{"formula": "Co5Nb6Rh", "sg": "C2/m", "xc": "r2SCAN", "average bond length from Rh to its 12 closest atoms [Å]": 2.737, "average bond length from Co to its 12 closest atoms [Å]": 2.713}
{"formula": "Co4IrRh2", "sg": "Imm2", "xc": "PBEsol", "average bond length from Rh to its 12 closest atoms [Å]": 2.586}
{"formula": "Co3Cr2Rh2V", "sg": "C2/m", "xc": "PBEsol", "average bond length from Rh to its 12 closest atoms [Å]": 2.535, "average bond length from Co to its 12 closest atoms [Å]": 2.535}
{"formula": "Co5Mo2Rh", "sg": "Amm2", "xc": "PBEsol", "average bond length from Rh to its 12 closest atoms [Å]": 2.552}
{"formula": "MoPdRh7", "sg": "Imm2", "xc": "r2SCAN", "average bond length from Rh to its 12 closest atoms [Å]": 2.706}
{"formula": "Cu10InRh", "sg": "Cm", "xc": "r2SCAN", "average bond length from Rh to its 12 closest atoms [Å]": 2.634, "average bond length from In to its 12 closest atoms [Å]": 2.653}
{"formula": "Fe2Pt3Rh4", "sg": "C2/m", "xc": "PBEsol", "remark": "not the ground state", "average bond length from Rh to its 12 closest atoms [Å]": 2.682}